{"compound": "ThVO3", "space_group": "No. 62", "method": "r²SCAN+U", "rigidity modulus [GPa]": 73, "Young modulus [GPa]": 191}